DFT results

Compound & Space group & System & Theory & Remark & Result \\
\hline
PdBr2 & P42/mnm & Se substituting for Br, 6.25% Se & rev-vdW-DF2 & - & density of states within about 0.4 eV of the Fermi level 0.533 states/eV per atom \\
D019 Fe$_{3}$Ga & P6$_{3}$/mmc & Co substituting for Fe (Co$_{Fe}$), 1 of 18 replaced & r²SCAN & - & density of states within about 0.4 eV of the Fermi level 0.589 states/eV per atom; spin polarisation near the Fermi level -41.88 %; net spin moment of the cell 44.15 μB; largest spin moment on one atom 2.709 μB \\
rhombohedral Ba$_{2}$AgCu & R3m & neutral vacant Ag site (Va$_{Ag}$), supercell of 28 atoms & r²SCAN & - & density of states within about 0.4 eV of the Fermi level 0.778 states/eV per atom \\
rhombohedral ZrTi$_{2}$V$_{2}$N$_{5}$ & R$\bar{3}$m & F substituting for N (F$_{N}$) (next to 6 V), 1 of 20 replaced & GGA-PBEsol & - & density of states within about 0.4 eV of the Fermi level 0.488 states/eV per atom; spin polarisation near the Fermi level 0.45 %; net spin moment of the cell 0.648 μB; largest spin moment on one atom 0.489 μB \\
CoPtNi2 & P4mm & Ir substituting for Pt, 1 in 8 & r²SCAN & - & density of states within about 0.4 eV of the Fermi level 1.057 states/eV per atom; spin polarisation near the Fermi level -66.05 %; net spin moment of the cell 30.96 μB; largest spin moment on one atom 2.065 μB \\
Na2LiAu3 & P63/mmc & Mg substituting for Na, 1 in 12 & optB88-vdW & - & density of states within about 0.4 eV of the Fermi level 0.260 states/eV per atom \\
V6RhCu & Pm-3 & - & HSE12s & - & density of states within about 0.4 eV of the Fermi level 0.757 states/eV per atom \\
rhombohedral Sc$_{2}$AsO & R$\bar{3}$m & Cl substituting for O (Cl$_{O}$), x_Cl = 14.3% & r2SCAN-L & - & density of states within about 0.4 eV of the Fermi level 0.381 states/eV per atom \\
orthorhombic TiWPt$_{2}$Al$_{4}$ & Pmm2 & - & HSE & - & density of states within about 0.4 eV of the Fermi level 0.366 states/eV per atom \\
tetragonal Yb$_{5}$Au$_{3}$ & I4/mcm & neutral interstitial Au (Au$_{i}$), supercell of 32 atoms & TM & - & density of states within about 0.4 eV of the Fermi level 0.498 states/eV per atom \\
orthorhombic Mg$_{4}$Co$_{3}$RhSi$_{2}$ & Amm2 & - & vdW-DF-cx & - & density of states within about 0.4 eV of the Fermi level 0.558 states/eV per atom \\
rhombohedral Hf$_{3}$NbAl$_{8}$ & R3m & neutral vacant Hf site (Va$_{Hf}$) (next to 12 Al and 4 Hf), supercell of 48 atoms & r²SCAN & - & density of states within about 0.4 eV of the Fermi level 0.397 states/eV per atom \\
tetragonal TaNb$_{2}$Ir & P4$_{2}$/mmc & neutral N at an interstitial site (N$_{i}$), supercell of 32 atoms & r²SCAN & - & density of states within about 0.4 eV of the Fermi level 0.603 states/eV per atom \\
corundum-type V$_{2}$O$_{3}$ & - & Zr substituting for vanadium (Zr$_{V}$), 1 of 16 replaced & GGA-PBEsol & - & density of states within about 0.4 eV of the Fermi level 0.555 states/eV per atom; spin polarisation near the Fermi level 27.12 %; net spin moment of the cell 16.22 μB; largest spin moment on one atom 1.019 μB \\
tetragonal NbPt$_{3}$ & I4/mmm & Pd substituting for Pt (Pd$_{Pt}$) (site 1 of 2), x_Pd = 16.7% & GGA-PBEsol & - & density of states within about 0.4 eV of the Fermi level 0.526 states/eV per atom \\
monoclinic Zr$_{3}$Ti$_{4}$NiSi$_{8}$ & Pm & neutral interstitial Ni (Ni$_{i}$), supercell of 32 atoms & HSE12s & doubtful: the average over energy may be far from the value at the Fermi level itself, and can even change the other way & density of states within about 0.4 eV of the Fermi level 0.332 states/eV per atom \\